DFT results

crystal  symmetry  case  functional  tensile modulus [GPa]
Ga5CoGd3  P-62m  -  DFT (r2SCAN)  137
Mn2VP  Fm-3m  -  DFT (r2SCAN)  360
Ir2MnZr  Pmmm  -  DFT (r2SCAN)  222
Rh2TlSbO6  R-3  -  r²SCAN+rVV10  84
AlB2-type lutetium diboride  -  NSP calculation  DFT (r2SCAN)  415
VCrC2  R-3m  -  DFT (r2SCAN)  491
AuGd  Cmcm  -  DFT (r2SCAN)  66